Computed values

formula & space group & case & functional & volume [Å³/atom] \\
\hline
Ga3B3N4P2 & P3m1 & at 4.5 GPa & rev-vdW-DF2 & 11.0 \\